Simulation summary

Sc2RuZn2(101) surface [I4/mmm, no. 139], 6.3 Å thick film
functional: HSE12s
calculated E_gap: 0.0 eV

CaLaS2(110) surface [P4/mmm, no. 123], 11.5 Å thick film
functional: HISS+SOC
calculated E_gap: 0.0 eV